zincblende indium phosphide (F-43m, No. 216), O_{P}–Be_{In} complex, in its lowest form at each charge / DD-r2SCAN / relaxation volume of the defect with charge 0 -31.0 Å^3 / strain derivative of the formation energy in charge state 0 under tensile biaxial strain in the (001) plane 125 meV/% / dE_f/dε for uniaxial stress ∥ [110] (ε > 0 in tension, q = 0, min. over orientations) 20 meV/% / rate of change of the formation energy with uniaxial-stress tensile strain along [110], q = 0, highest value over orientations 104 meV/%
cubic indium oxide, Mo_{In}–Ga_{In} complex, charge +1, spin 1, on the In site with 6 O at a mean 2.18 Å and the In site with 6 O at a mean 2.19 Å, about C1 symmetry, nucleus: O with 1 Mo at 2.00 Å, 1 Ga at 2.24 Å and 2 In at 2.24 to 2.27 Å, 2.0 Å from the atom with the most spin / r2SCAN on HSE06 geometries (remark: in a test radical the isotropic part was over 25% off the all-electron value) / ¹⁷O isotropic hyperfine coupling constant -1.47 MHz / anisotropic ¹⁷O hyperfine coupling constant b (A∥ = a + 2b) -3.02 MHz
In-Ga-O in the amorphous phase (In:Ga at. ratio 2:1), O atom (bonded to 3 In and 1 Ga; 2.45 Å from the defect) at an O vacancy holding one H (charge -1; as H on metal; the missing O was bonded to 2 In and 2 Ga; nearest metals In at 1.9 Å, Ga at 2.1 Å, In at 2.2 Å, Ga at 2.3 Å and Ga at 3.4 Å) / HSE06 on r2SCAN geometries (remark: such values missed their lab check; a learned potential made the glass; it may ionize in a larger cell; metals trap two of the electrons, and in HSE06 such forms are almost never as stable as charge +1; includes a lasting rearrangement of the glass) / oxygen-17 quadrupolar coupling C_Q 4.37 MHz
S substituting for Cu at the coincidence interface of Al-terminated θ-CuAl2(001) with Ta-terminated WC-type TaN(0001), one solute atom per 1.08 nm², matched at 3:15 surface cells, rotated by 15°, TaN strained by 0.1% and -3.7% / PBEsol (remark: not checked against measurements; an idealized interface, with no sites tried inside the TaN; the solute relaxes over 1 Å off that site) / segregation energy from its most stable form, off the lattice sites beside an empty Cu site, in bulk CuAl2 (negative if bound) (most stable site) -1.52 eV